Calculated properties

O₄Sn₃Zn [Pm]; rVV10; average bond length from Sn to its 3 closest atoms 2.165 angstrom